## Mg2PdGa2 (C2/m)
r2SCAN results
DOS at E_F: 0.31 per eV per atom

## CaCoGe3 (I4mm)
r2SCAN results
worst-axis ρ_0λ: 22.7 ×10⁻¹⁶ Ω m²

## ordered Hf1.5Zr1.5Sn (Pmmm)
r2SCAN results
ratio of absorption cross-section to particle volume for a small sphere suspended in water at wavelengths of 400 to 700 nm: 16 μm²/μm³
ratio of absorption cross-section to particle volume for a small sphere suspended in water at wavelengths of 700 to 1350 nm: 4.4 μm²/μm³

## Sc2RhPt5 (Pbam)
r2SCAN results
absorptive part of the interband relative permittivity at 3 eV: 30
absorptive part of the interband relative permittivity at 5 eV: 9.1

## Sr2Mg4AlSn3 (P-4m2)
r2SCAN results
average interband ε₂ between 800 and 2500 nm: 10

## MnAgZn (P4/nmm)
r2SCAN results
worst-axis ρ_0λ: 13.0 ×10⁻¹⁶ Ω m²

## Ag6Mo10O33 (P-1)
r2SCAN results
effective electron mass at 8° to the a direction: 2.4 m_0
electron effective mass m_e* (7° off the b-axis): 19 m_0
electron effective mass perpendicular to the ab plane: 49 m_0

## SrAg2GaGe (Imm2)
r2SCAN results
Bader volume averaged over Sr sites: 19.4 Å³
Bader volume averaged over Ag sites: 23.0 Å³
Bader volume averaged over Ga sites: 19.9 Å³
Bader volume averaged over Ge sites: 23.8 Å³

## AgMnSe2 (P-3m1)
r2SCAN results
V_zz at the Ag nucleus: -0.92 ×10²¹ V/m²
η_Q(Ag): 0.00
V_zz at the Mn nucleus: 0.55 ×10²¹ V/m²
η_Q(Mn): 0.00
magnitude of the Mn quadrupole coupling constant: 4.39 MHz
highest Mn NQR frequency: 1.32 MHz

## ZrNi8Au3 (R3m)
r2SCAN results
avg. Bader charge (Zr): 1.78 e
avg. Bader charge (Ni): -0.07 e
avg. Bader charge (Au): -0.41 e

## Sc2Cu2Bi (P4/mbm)
r2SCAN results
avg. Bader charge (Sc): 1.52 e
avg. Bader charge (Cu): -1.07 e
avg. Bader charge (Bi): -0.90 e

## CaEu2AsBr3 (P4/mmm)
r2SCAN+rVV10 results
calculated band gap E_g of the nonmetallic spin channel: 1.53 eV

## Zr3Pt3ZnIn2 (Amm2)
r2SCAN results
V_zz at the Zn nucleus: 1.52 ×10²¹ V/m²
η_Q(Zn): 0.16
magnitude of the Zn quadrupole coupling constant: 4.47 MHz
highest Zn NQR frequency: 1.34 MHz
V_zz at the In nucleus: 7.23 ×10²¹ V/m²
η_Q(In): 0.51

## SrPt2AlSn (P4/nmm)
r2SCAN results
V_zz at the Sr nucleus: 0.80 ×10²¹ V/m²
η_Q(Sr): 0.00
magnitude of the Sr quadrupole coupling constant: 5.90 MHz
highest Sr NQR frequency: 0.983 MHz
V_zz at the Al nucleus: -0.06 ×10²¹ V/m²
η_Q(Al): 0.00

## K2BaPaTe4 (P2/m)
r2SCAN+rVV10 results
effective mass of electrons: 14.00 m_0

## Cr2GeO4F2 (Pnma)
r2SCAN+U results
incompressibility: 123 GPa